DFT results

Formula  Theory  Shear modulus G [GPa]  Elastic modulus (E) [GPa]  Poisson's coefficient ν  Mass density [g/cm^3]  Modulus of hydrostatic compression [GPa]  Universal anisotropy factor AU
antiperovskite CInTi3  r2SCAN  98.3  244  0.24  5.93  157  0.08